DFT results

| formula | space group | theory | remark | result |
|---|---|---|---|---|
| Rb₂ThPbSeS₃ | Pm | DFT-PBEsol | doubtful | mh* (harmonic average over directions) 0.584 m0 |
| Na₂AcYTe₃S | Pm | DFT-PBEsol | - | mh* (harmonic average over directions) 0.434 m0; Hill shear modulus 15.75 GPa; Hill-averaged Young's modulus 39.02 GPa; highest Γ-point phonon frequency of the simulation cell 216.9 cm^-1; Na₂AcYS₄–Na₂AcYTe₄ mixing energy (P2/m endmembers as reference) 32.43 meV/atom; νH 0.238 |
| LiZrPtGa | F-43m | HLE16 | doubtful | mh* (harmonic average over directions) 0.856 m0 |
| ordered Zn₀.₆Hg₀.₄Te | R3m | r2SCAN+SOC | doubtful: the gap is so narrow that the bands may be inverted | mh* (harmonic average over directions) 0.069 m0 |